DFT results

Ti$_2$AlGaO$_6$ (No. 146); RPBE (remark: doubtful: it includes the strain energy of another functional's geometry); ΔH$_{mix}$ relative to AlGa$_3$O$_6$ (R3) and Ti$_3$AlO$_6$ (R3): 66.48 meV per atom